clean monoclinic HfO2(001) slab, surface Hf atom (bonded to 4 O and 2 H; 0.9 Å below the adsorbate-free surface's top heavy atom) beside reacted SiH4 (split into SiH3 (on Hf and O) and H (on Hf)), 0.95 nm⁻² coverage by HSE06 ΔSCF on r2SCAN+rVV10 geometries (remark: its lab check passed, but had no case like this; the surface is metastable, as it has a lower form; its calibration, in a metal, may not carry over; other products may be lower; less sure for a transition metal in a compound) => Hf 4f7/2 core-level binding energy (CLBE, from the surface's pre-adsorption vacuum level, aligned to one measured peak) 21.98 eV
(0001)-oriented β-Si3N4 with surface concentrations of 6.0 × 10¹⁴ NH2/cm² and 6.0 × 10¹⁴ NH/cm², Hf atom (in AlCl2H5HfN3; bonded to 3 N, and to 4 N of the surface) of the adsorbed product of the step Hf-N-H* + AlCl3 → Hf-N-AlCl2* + HCl (earlier: HfCl4 binds at N-H and loses Cl as HCl, then NH3 replaces the grafted group's Cl with NH2, releasing HCl (three times)), 0.67 nm⁻² coverage by PBEsol ΔSCF on r2SCAN+rVV10 geometries (remark: its lab check passed, but had no case like this; its calibration, in a metal, may not carry over; the product may have lower forms; less sure for a transition metal in a compound) => Hf 4f7/2 core-level binding energy (CLBE, from the surface's pre-adsorption vacuum level, aligned to one measured peak) 19.01 eV
(101) surface of α-cristobalite SiO2 with a single-silanol density of 4.9 nm⁻², Hf atom (in Cl3H2Hf2O3; bonded to 3 O, and to 2 O of the surface) of the adsorbed product of the step Hf-O-H* + HfCl4 → Hf-O-HfCl3* + HCl (earlier: HfCl4 binds at O-H and loses Cl as HCl, then H2O replaces the grafted group's Cl with OH, releasing HCl (three times)), 0.61 nm⁻² coverage by r2SCAN ΔSCF on r2SCAN+rVV10 geometries (remark: its lab check passed, but had no case like this; its calibration, in a metal, may not carry over; the product may have lower forms; less sure for a transition metal in a compound) => Hf 4f7/2 core-level binding energy (CLBE, from the surface's pre-adsorption vacuum level, aligned to one measured peak) 23.10 eV
OH-terminated anatase TiO2(001) (4.7 terminal OH nm⁻²), Hf atom (in C8H25HfN4; bonded to 4 N, and to 2 O of the surface) of reacted Hf(NMe2)4 (turned into C8H25HfN4 (with H from the slab, on O and Ti)), 0.78 nm⁻² coverage by HSE06 ΔSCF on r2SCAN+rVV10 geometries (remark: its lab check passed, but had no case like this; the real surface's full reconstruction is left out; its calibration, in a metal, may not carry over; other products may be lower; less sure for a transition metal in a compound) => Hf 4f7/2 core-level binding energy (CLBE, from the surface's pre-adsorption vacuum level, aligned to one measured peak) 21.43 eV